formula & symmetry & experimental value & method & remark & result \\
\hline
Ag2Cu3O6 & P-1 & - & HSE & - & largest local moment 0.67 μ_B; saturation magnetization 0.08 T \\
NiSi2Se5F & No. 2 & - & r2SCAN+rVV10 & the magnetic order is undecided & largest local moment 0.52 μ_B; saturation magnetization 0.00 T; abs((N_↑ − N_↓)/(N_↑ + N_↓)) at EF 0.00 %; min(E_non-FM) − EFM 0.0 meV per magnetic atom \\
Sr8Ti5Re3O24 & No. 221 & - & r2SCAN+U & the magnetic order is undecided & largest local moment 1.17 μ_B; saturation magnetization 0.07 T; abs((N_↑ − N_↓)/(N_↑ + N_↓)) at EF 21 %; min(E_non-FM) − EFM -127 meV per magnetic atom \\
Cr3O5 & C2/c & - & HSE & - & largest local moment 2.33 μ_B; saturation magnetization 0.00 T; min(E_non-FM) − EFM -9 meV per magnetic atom \\
CaCuO2 & No. 5 & CaCuO2 (P4/mmm): ordered moment 0.51 μB (for Cu) & r2SCAN+U & - & largest local moment 0.59 μ_B; saturation magnetization 0.00 T \\
Sr3MnAsF5 & No. 166 & - & r2SCAN+U & - & largest local moment 3.98 μ_B; saturation magnetization 0.00 T; min(E_non-FM) − EFM -84 meV per magnetic atom \\
Ni7O8 & No. 225 & - & r2SCAN+U & - & largest local moment 1.66 μ_B; saturation magnetization 0.00 T; min(E_non-FM) − EFM -107 meV per magnetic atom \\
Co2Ni & No. 63 & - & r²SCAN & - & largest local moment 1.97 μ_B; saturation magnetization 1.59 T; abs((N_↑ − N_↓)/(N_↑ + N_↓)) at EF 47 %; min(E_non-FM) − EFM 114 meV per magnetic atom \\
CrO & No. 131 & - & HSE & - & largest local moment 2.89 μ_B; saturation magnetization 0.00 T \\
Ni3VO5 & No. 2 & - & r2SCAN+U & - & largest local moment 1.69 μ_B; saturation magnetization 0.06 T; min(E_non-FM) − EFM -55 meV per magnetic atom \\
TiRuIrO6 & P42nm & - & r2SCAN+U & - & largest local moment 0.89 μ_B; saturation magnetization 0.12 T; abs((N_↑ − N_↓)/(N_↑ + N_↓)) at EF 26 %; min(E_non-FM) − EFM 54.1 meV per magnetic atom \\
Ti4Ru3Cu3 & No. 6 & - & r²SCAN & - & largest local moment 0.43 μ_B; saturation magnetization 0.01 T; abs((N_↑ − N_↓)/(N_↑ + N_↓)) at EF 1 %; min(E_non-FM) − EFM 7 meV per magnetic atom \\